Simulation summary

DFT-r2SCAN gives Eu2LaB2N4 (Immm) a magnetic moment of 0.00 μB per atom.